Simulation summary

According to GGA-PBE, a nanosheet of GaN has an E_vac − E_CBM of 3.14 eV.